DFT results

## perovskite-phase SrHfO<sub>3</sub> with Mg occupying 1 of the Sr sites in 8 formula units, stress-free, space group Pm
r²SCAN+rVV10 results
remark: not checked against measurements
mean bond length of Sr: 2.659 Å
shortest bond of Sr: 2.472 Å
effective coordination number of Sr: 8
largest displacement of Sr from its ideal site: 0.23 Å
mean bond length of Mg: 2.064 Å
shortest bond of Mg: 2.049 Å

## (110)-oriented SrTiO<sub>3</sub>/CaTiO<sub>3</sub> perovskite superlattice, (m, n) = (1, 1) cation layers, stress σ = 0, space group P42mc
r²SCAN+rVV10 results
remark: not checked against measurements
mean bond length of Sr: 2.665 Å
shortest bond of Sr: 2.477 Å
effective coordination number of Sr: 10.3
largest displacement of Sr from its ideal site: 0.18 Å
mean bond length of Ca: 2.486 Å
shortest bond of Ca: 2.351 Å